Calculated properties

## bare TiSi<sub>2</sub> (001) substrate (C54 phase), surface Ti atom (bonded to 8 Si, and to P of the adsorbate; level with the adsorbate-free surface's top heavy atom) beside intact adsorbed PH3, areal coverage of 0.64 per square nanometer
r2SCAN ΔSCF on r2SCAN+rVV10 geometries results
remark: its lab check passed, but had no case like this; the thin slab distorts; the surface is metastable, as it has a lower form; its calibration, in a metal, may not carry over; at best metastable, as a reacted form is lower
core-level Ti 2p3/2 binding energy (from the Fermi level, calibrated to one measured line): 453.70 eV

## gas-phase reaction MoCpMe(CO)3 → MoCpMe(CO)2 + CO
a collision-limit estimate on PBE0-D3(BJ) results
remark: not checked against measurements
log10 of an upper bound on the high-pressure rate constant in s⁻¹ (200 °C): -0.7
log10 of an upper bound on the high-pressure rate constant in s⁻¹ (300 °C): 2.6
log10 of an upper bound on the high-pressure rate constant in s⁻¹ (400 °C): 4.9

## BH<sub>2</sub>OH adsorbate on Ru(0001)
rev-vdW-DF2 results
remark: this method missed its lab check
adsorption energy (negative if bound): -2.12 eV
formation energy (against BH3(g), H2O(g) and H2(g)): -3.56 eV

## Ni(tmeda)Cl2 adsorbed on Ni/Si-terminated NiSi(111) precovered with 2.6 H per nm², 1.54 nm² cell, tmeda: tetramethylethylenediamine
optB88-vdW//rev-vdW-DF2 results
remark: the same calculation in rev-vdW-DF2 missed its lab check on clean surfaces; an adsorbed state may be short-lived; it may split as it lands; it binds differently on the clean surface
change in adsorption energy from the clean surface (positive if weaker): 0.38 eV

## amorphous In-Ga-Zn oxide (In:Ga:Zn = 1:1:4), metal with a share of the trapped electrons at interstitial H (charge -1; with two electrons trapped on metals)
LAK on r2SCAN geometries results
remark: such values missed their lab check; a learned potential made the glass; most sites may ionize in a larger cell; some sites include a lasting rearrangement of the glass; most sites are probably less stable than at charge +1
size of the quadrupole coupling C_Q of ⁶⁷Zn (mean over 9 sites where that is Zn): 19.4 MHz
size of the quadrupole coupling C_Q of ⁶⁷Zn (lowest of 9 sites where that is Zn): 11.5 MHz
size of the quadrupole coupling C_Q of ⁶⁷Zn (highest of 9 sites where that is Zn): 31.2 MHz
scatter (1σ) of the size of the quadrupole coupling C_Q of ⁶⁷Zn (over 9 sites where that is Zn): 6.9 MHz

## a-InGaZnO<sub>4</sub> obtained at a quenching rate of 3 K ps⁻¹, Ga atom (bonded to 5 O at 1.89 to 2.14 Å), melt-quench model no. 1, without defects
LAK on r2SCAN geometries results
remark: such values missed their lab check; a learned potential made the glass
quadrupole coupling C_Q of ⁷¹Ga: 10.4 MHz

## wurtzite ZnO, (0001) film at -2% biaxial strain
G0W0@r2SCAN on r2SCAN+rVV10 geometries results
remark: the same calculation in HSE06 missed its lab check; an electronic state is unsure
calculated band gap: 3.1 eV

## α-Al<sub>2</sub>O<sub>3</sub> (0001) (hydroxylated, bridging OH: 15.3 nm⁻²), Ga atom (bonded to 3 F, and to O of the surface) of intact adsorbed GaF3, areal coverage of 0.73 per square nanometer
PBEsol ΔSCF on r2SCAN+rVV10 geometries results
remark: not checked against measurements
core-level Ga 2p3/2 binding-energy shift (relative to Ga bonded to 3 F in gaseous GaF3): -4.03 eV